Calculated properties

When interstitial H near the a-Al₂O₃/a-SiO₂ interface (4.7 Å inside a-SiO₂ from interface 1, coordinated by 1 O (q = +1) or 1 Si (q = -1)) is calculated with HSE06 (remark: one site in one model), the integrated spin density in charge state -1 is 0.00 Bohr magnetons, the minimum bond length at the H atom (H–Si bond), charge state -1 is 1.480 angstrom and the IAO charge on the hydrogen atom (q = -1) is -0.22 e. We ran rev-vdW-DF2 on the reaction Mo(cyclo[CCHCHCHCH])* → Mo* + cyclo[CCHCHCHCH]* on Si-terminated hexagonal MoSi2(10-11) (remark: DFT didn't follow the whole path) and found that its length of the breaking Mo-C bond in the transition state is 2.20 angstrom, its magnitude of the imaginary vibrational wavenumber at the saddle point, slab kept rigid is 56 cm^-1, its net charge on the adsorbate at the saddle point (Bader partitioning) is -0.63 e and its zero-point energy correction to the forward activation energy is -0.06 eV. When an Al atom (bonded to 5 O at 1.76 to 1.95 Å; 2.2 Å from the defect's centre; 0.9 Å into the amorphous Al2O3 from the interface) at an O vacancy with added H (charge +3; 1.2 Å into the amorphous HfO2 from the interface) in a stack of amorphous Al₂O₃ with an amorphous HfO₂ overlayer is calculated with HSE06 ΔSCF (remark: atoms' shifts narrowly missed their lab check; one small model of the interface; includes a wider rearrangement of the stack; atoms move off their sites; the passivant doesn't stay bonded at the defect; the frozen core made Al's shifts 12% off in test molecules), the aluminum 2p binding energy minus its average over the interior of the amorphous Al₂O₃ lacking the defect is 0.46 eV. We ran PW6B95-D3(BJ)//ωB97X-D3(BJ) on the gas-phase silylation ReCl5 + SiH4 → Re(SiH3)Cl4 + HCl (remark: not checked against measurements; strong spin-orbit coupling is left out) and found that its 298 K reaction enthalpy is 26.8 kJ mol⁻¹. We ran r2SCAN-D4/SMD//B3LYP-D4 with no outer waters on the aqueous conversion of [Ga(C4H13N3)(H2O)3]³⁺ (octahedral, singlet, ligand bound by 3 amine N) to [Ga(C4H14N3)(OH)(H2O)3]³⁺ (octahedral, singlet, ligand bound by 2 amine N, protonated at amine N) (balanced by liquid water; ligand, in any protonation state: diethylenetriamine) (remark: not checked against measurements) and found that its standard Gibbs free energy change at 25 °C is -5.4 kJ mol⁻¹. When the first transition state in aqueous cleavage of the Si-Ge bond of SiH₃-GeH₃ (cluster model of SiGe) by HF₂⁻ with NH₄⁺ (3 further explicit waters, etchant at 1 mol/L, its parts already together, associative path; at this point: Si-F forms and 2 H transfers) is calculated with ωB97M-V/SMD//B3LYP-D4, the Si(central)–Ge(leaving) Wiberg index is 0.88, the partial charge on the central Si from IAO population analysis is 0.60 e, the IAO charge on the leaving Ge is 0.10 e and the Wiberg bond order of the Si–F bond being formed is 0.18. We ran r²SCAN on the Cu_Zn–Liᵢ center in wurtzite zinc(II) oxide (P6₃mc, #186) (charge 0, Cs symmetry, local vibrational mode: the 7th highest of 7, mainly a stretch of Zn-Li, in a phonon gap) and found that its kinetic energy distribution (KED) fraction for one zinc atom 2.60 Å from the defect's lithium is 0.04, its modal KE fraction (O neighbour, 1.96 Å from defect Li) is 0.02, its modal KE fraction (O neighbour, 2.13 Å from defect Li) is 0.02 and its tilt of the defect Li atom's oscillation direction away from the c-axis is 69 deg. We ran binary-encounter-Bethe (BEB) theory on G0W0 levels//ωB97X-D3(BJ) on gaseous LaEtCl2 (name: dichloro(ethyl)lanthanum) (remark: not checked against measurements) and found that its total electron-impact ionization cross section Q_ion(10 eV) is 0.255 Å², its total electron-impact ionization cross section Q_ion(12 eV) is 1.22 Å², its total electron-impact ionization cross section Q_ion(15 eV) is 4.10 Å², its total electron-impact ionization cross section Q_ion(20 eV) is 8.55 Å², its total electron-impact ionization cross section Q_ion(30 eV) is 14.3 Å² and its total electron-impact ionization cross section Q_ion(50 eV) is 18.6 Å². We ran r2SCAN+rVV10 on Cs adatom on free-standing 1H-WSe₂ monolayer with a WSe_3 vacancy cut from the upper face, one W removed with three of its Se neighbours (at the site where it settles coming from above) and found that its Bader charge of Cs is 0.86 e, its Hirshfeld moment on Cs is 0.01 Bohr magnetons, its total magnetic moment is 1 Bohr magnetons, its shortest cesium–selenium distance is 3.60 angstrom and its shortest cesium–tungsten distance is 4.09 angstrom. We ran DD-r2SCAN on P on Si's site next to Sn on Si's site in alpha-quartz SiO2 (P3221) (net spin 1 μB at charge 0 and 0 μB at charge -1, in a metastable form at charge 0) (remark: one vibration describes it poorly; such values missed their lab check) and found that its Huang-Rhys parameter for charge state 0, from the relaxed geometry of charge state -1 is 57, its effective harmonic phonon energy of the q = 0 potential energy curve in the 0/-1 configuration coordinate diagram is 27 meV, its Huang-Rhys parameter for charge state -1, from the relaxed geometry of charge state 0 is 65, its effective harmonic phonon energy of the q = -1 potential energy curve in the 0/-1 configuration coordinate diagram is 26 meV, its spectral width of the emission at T = 0 K (e⁻ capture, initial q = 0) is 0.53 eV and its luminescence band width at 0 K for capture of a hole by the defect with charge -1 is 0.53 eV. When the reaction HCOOH* → COOH* + H* on Ir(111) precovered with 1.9 hfac per nm² (1.61 nm² cell, hfac: hexafluoroacetylacetonate) is calculated with harmonic transition-state theory on r2SCAN+rVV10//rev-vdW-DF2 (remark: the same calculation in rev-vdW-DF2 missed its lab check on clean surfaces' barriers; any barrier to entering the layer is left out), the log10 γ (reaction probability per gas-phase collision with the surface, no blocking by the layer, 300 °C) is -1.2. When a Zn atom (bonded to 4 O at 1.91 to 2.15 Å) in amorphous In-Ga-Zn oxide (In:Ga:Zn = 5:1:3) (defect-free, quenched sample 5) is calculated with LAK on r2SCAN geometries (remark: such values missed their lab check; a learned potential made the glass), the C_Q (e²qQ/h) of ⁶⁷Zn is -33.5 MHz. When a Pb adatom on bare GaN(101̄0) is calculated with r2SCAN+rVV10 (remark: this method missed its lab check on metal adatoms), the ΔE_ads from the free atom (negative = exothermic) is -2.599 eV. We ran HSE06-D3(BJ)//r2SCAN+rVV10 on the etch step F2(g) → F (on a further I) + F (on a further I), with none of the surface's bonds parted, and I-I formed (the first reaction of F2 near the Ge-Ge dimer bond of (*Ge)2(*GeI)GeI) on Ge(100)-(2×1):I with one I per dimer atom (in-plane cell area of 1.28 nm²) (remark: its k-points omit Γ, so the gap may be too wide) and found that its theoretical thin-slab bandgap (before the etch step, surface states included) is 1.51 eV, its E_HOMO (slab, before reaction, vs. vacuum) is -5.81 eV, its position of the slab's lowest empty level prior to reaction, with the vacuum level set to zero is -4.30 eV and its theoretical bandgap of the thin slab with surface states in the adsorbed-product configuration is 1.52 eV. When P at the coincidence interface of Mo(110) with Ti(0001) (one solute atom per 1.05 nm², matched at 15:14 surface cells, rotated by 0.4°, Ti strained by 1.4% and -0.6%) is calculated with PBEsol (remark: the same calculation in r2SCAN missed its lab check; an idealized interface, with no sites tried inside the Ti; the partner has distorted), the solute-induced change in the work of separation per solute atom in the Rice-Wang model, solute on the Mo side after fracture (negative = embrittling) is 0.62 eV. When the reaction SiH4* + Cl* → SiH3* + HCl* on Mo(321) precovered with 7.2 Cl per nm² (1.11 nm² cell) is calculated with r2SCAN+rVV10//rev-vdW-DF2 (remark: not checked against measurements; an adsorbed state may be short-lived; it may split as it lands), the ΔE_rxn (species adsorbed separately) is 0.61 eV. When gaseous InCl2(iPr-amd)⁻ (doublet, anion of: dichloro(N,N'-diisopropylacetamidinato)indium) is calculated with ωB97X-D3(BJ), the energy of zero-point vibrations is 6.701 eV. We ran LAK on r2SCAN geometries on a Zn atom (bonded to 4 O at 1.90 to 2.06 Å) (the highest in coupling of 3 such) in amorphous In-Zn oxide (In:Zn = 1:1) (defect-free, quenched sample 6) (remark: such values missed their lab check; a learned potential made the glass) and found that its C_Q (e²qQ/h) of ⁶⁷Zn is 31.0 MHz. We ran r²SCAN on an O atom (bonded to 3 In and 1 Ga; to 2 In and 1 Ga without the defect; 3.96 Å from the defect) at interstitial H (charge -1; as a hydroxyl; nearest metals Ga at 2.3 Å, Ga at 2.5 Å, In at 2.6 Å, In at 3.1 Å and In at 3.2 Å) in a-In–Ga–Zn–O with cation ratio In:Ga:Zn = 3:2:1 (remark: not checked against measurements; a learned potential made the glass; metals trap two of the electrons, and in HSE06 such forms are almost never as stable as charge +1; includes a lasting rearrangement of the glass; without the cell's charged background, about 0.2 eV higher per unit of positive charge; with the core hole its sign may differ) and found that its initial-state O 1s core-level binding energy shift relative to the O average in the defect-free film is -0.11 eV and its defect-induced initial-state shift in the O 1s binding energy of the same atom is 0.53 eV. When a C vacancy near the interface of SiO2 on the polar faces of 4H-SiC (model 3) (1.2 Å into the 4H-SiC from interface 1, the Si face, (0001), of 4H-SiC against SiO2, at a site bonded to 4 Si) is calculated with HISS (remark: one site in one model; not converged with the cell's size; the same calculation in HSE06 missed its lab check), the Fermi level above the 4H-SiC VBM at which charge states -1 and -2 have equal formation energy is 3.29 eV. We ran ωB97M-V//ωB97X-D3(BJ) on the gas-phase dissociative ionization e⁻ + MnCp(CO)(PF3) → Mn(CO)(PF3) + Cp⁺ + 2 e⁻ (remark: not checked against measurements; a ground state's spin is unsure) and found that its thermochemical threshold Eth(0 K) is 12.28 eV. We ran harmonic transition-state theory on optB88-vdW//rev-vdW-DF2 on the elementary step Al(CH₃)₂Cl* → Al(CH₃)₂* + Cl* on RhAl(110) (Al/Rh termination, F precoverage 11.9 nm⁻²) (A = 1.01 nm²) (remark: the same calculation in rev-vdW-DF2 missed its lab check on clean surfaces' barriers; the surface itself rearranges; the layer rearranges into a higher form than its reference, and a lower one may exist; an adsorbed state may be short-lived; it may split as it lands; the layer has a lower arrangement that the search missed; may include a further rebuilding of the surface; may be too fast, as any rise to the separated fragments isn't counted) and found that its log10 of the forward rate constant in s⁻¹ at 200 °C is 13.0, its log10 of the forward rate constant in s⁻¹ at 300 °C is 13.1 and its log10 of the forward rate constant in s⁻¹ at 400 °C is 13.1. When an Al atom (bonded to 4 O at 1.74 to 1.80 Å; 4.0 Å from the defect's centre; 4.9 Å into the amorphous Al2O3 from the interface) at an O vacancy with added H (charge +3; 4.7 Å into the amorphous Al2O3 from the interface) in a stack of amorphous In₃GaZn₂O₈ with an amorphous Al₂O₃ overlayer is calculated with PBEsol ΔSCF on HSE06 geometries (remark: atoms' shifts narrowly missed their lab check; one small model of the interface; includes a wider rearrangement of the stack; atoms move off their sites; the passivant doesn't stay bonded at the defect; the frozen core made Al's shifts 12% off in test molecules), the aluminum 2p binding energy minus its average over the interior of the amorphous Al₂O₃ lacking the defect is 1.01 eV, the initial-state contribution to the Al 2p core-level shift relative to the mean line position inside defect-free amorphous Al₂O₃ is 0.91 eV and the screening contribution to the Al 2p binding-energy shift with respect to the average inside the a-Al₂O₃ without the defect is 0.10 eV. When a C atom (bonded to 2 H, N and C; one of 4 alike) of intact adsorbed SiH2(NEt2)2 on clean monoclinic ZrO₂(1̄11) slab (coverage 0.75 × 10¹⁴ cm⁻²) is calculated with r2SCAN ΔSCF on r2SCAN+rVV10 geometries (remark: not checked against measurements), the C 1s binding energy shift relative to the C bonded to 2 H, N and C in SiH2(NEt2)2 vapor is -0.62 eV, the initial-state part of the C 1s shift (relative to C bonded to 2 H, N and C in gaseous SiH2(NEt2)2) is 0.40 eV and the final-state (screening) part of the C 1s shift (relative to C bonded to 2 H, N and C in gaseous SiH2(NEt2)2) is -1.02 eV. When the band of the rock of NH2 bonded to Si (the higher in wavenumber of 2 such; 3 modes per cell) at the reacting site after the step N-H* + HfI4 → N-HfI3* + HI on (0001) face of beta-Si₃N₄ carrying 6.0 NH₂ sites and 6.0 NH sites per nm² (simulation cell of 1.5 nm²) is calculated with rev-vdW-DF2 (remark: not checked against measurements; the product may have lower forms), the IR intensity per cell from the dynamic dipole normal to the surface is 4.9 km/mol. When the Si₂H₆* → SiH₃SiH₂* + H* step on Si-terminated NbSi₂(101̄2) at a N(CH₃)₂ precoverage of 3.9 nm⁻² (A = 1.53 nm²) is calculated with r2SCAN+rVV10//rev-vdW-DF2 (remark: the same calculation in rev-vdW-DF2 missed its lab check on clean surfaces' barriers; the surface itself rearranges; the layer rearranges into a higher form than its reference, and a lower one may exist; an adsorbed state may be short-lived), the transition-state energy relative to the separately adsorbed products is 1.23 eV. When an ordered monolayer of the phosphonic acid C7H9O3P (R-PO(OH)2 → RPO3H* + ½ H2, R = benzyl) on bare Ru(0001) is calculated with BEEF-vdW on rev-vdW-DF2 geometries (remark: this kind of calculation missed its lab check), the most favourable monolayer density in terms of energy per molecule (of 3.17, 3.97 and 4.54) is 3.17 molecules/nm². We ran DD-PBE0 + transition-state theory with r2SCAN prefactors on interstitial H in a non-crystalline In-Ga-Zn mixed oxide (In:Ga:Zn = 2:3:1 by moles of metal) (realization no. 6 of the 174-atom cell) (remark: a learned potential made the glass; the activation energy is too high, to judge by measurements) and found that its common logarithm of the defect's diffusion coefficient in cm² s⁻¹, charge state +1, 100 °C is -19.4, its common logarithm of the defect's diffusion coefficient in cm² s⁻¹, charge state +1, 200 °C is -15.7, its common logarithm of the defect's diffusion coefficient in cm² s⁻¹, charge state +1, 300 °C is -13.3 and its common logarithm of the defect's diffusion coefficient in cm² s⁻¹, charge state +1, 400 °C is -11.6. We ran rev-vdW-DF2 on an ordered monolayer of the thiol C12H23F3S (R-SH → RS* + ½ H2, R = 12,12,12-trifluorododecyl) on pristine (110) facet of Ta (coverage 3.72 molecules nm⁻², 2 per surface cell) (remark: not checked against measurements) and found that its ΔE_rxn per molecule (vs uncoated surface + gas, negative if favourable) is -3.82 eV, its reaction energy per unit area relative to the uncoated surface and gas-phase molecules (negative = favorable) is -14.2 eV/nm² and its substrate workfunction (WF) before SAM deposition is 5.06 eV. When Ge dangling bond with two Ge and one O back bonds near the Ge(001)/GeO₂ interface (0.9 Å into the Ge from interface 1, total charge 0, reaction: among the atoms of Ge-H + HCl, a step that breaks Ge-H and O-H and forms Ge-Cl and H-H) is calculated with r2SCAN+rVV10 (remark: one path at one site in one model; not checked against measurements), the E(initial) w.r.t. isolated passivated site (q = 0) + gas-phase HCl is -0.02 eV. We ran r²SCAN on an O atom (bonded to 3 Ga; 3.05 Å from the defect) at an O vacancy holding one H (charge -1; as H on metal; the missing O was bonded to 3 Ga; nearest metals Ga at 1.8 Å, Ga at 1.8 Å, Ga at 2.0 Å, Ga at 3.3 Å and Ga at 3.6 Å) in amorphous In-Ga oxide (In:Ga = 1:5) (remark: such values missed their lab check; a learned potential made the glass; metals trap two of the electrons, and in HSE06 such forms are almost never as stable as charge +1) and found that its nuclear quadrupole coupling constant C_Q of ¹⁷O is 6.76 MHz and its EFG asymmetry parameter η is 0.18. We ran r²SCAN on Zn on Ti's site in anatase TiO2 (I41/amd) (net spin 1 μB at charge +1 and 0 μB at charge 0) (remark: the same atoms are lower as another defect; the host also self-traps holes; such energies were too low in their lab check) and found that its vertical absorption energy for exciting a valence band electron to the defect at charge +1 is 1.41 eV.